DFT results

Crystal  Theory  Segregation energy normalised per defect [eV]  Volume expansion per unit boundary area [angstrom]
Σ3(112) grain boundary in Cu with O in hole 1 and O in hole 2 and O for its tight atom  DFT-r2SCAN  -1.11  1.81